Calculated properties

formula; system; theory; remark; initial-state Ga 1s binding-energy shift (relative to its element's mean in the defect-free film) [eV]; initial-state Ga 1s binding-energy shift (relative to the same atom without the defect) [eV]
a-InGaZnO4 model prepared by cooling at 3 K/ps; "Ga atom (bonded to 4 O; 2.70 Å from the defect) at interstitial H (charge -1; as H on metal; nearest metals In at 1.7 Å, Zn at 2.5 Å, Ga at 2.7 Å, Ga at 2.7 Å and Ga at 3.6 Å)"; r²SCAN; "not checked against measurements; a learned potential made the glass; usually not the lowest form at this charge; includes a lasting rearrangement of the glass; without the cell's charged background, about 0.2 eV higher per unit of positive charge; with the core hole its sign may differ"; -0.32; -0.07